La8Bi3Te4Se (space group R-3m), Sb at the Bi position, 1-in-6 replacement | PET-OMat-S (machine-learned potential) | substitution energy E_sub: -0.6 eV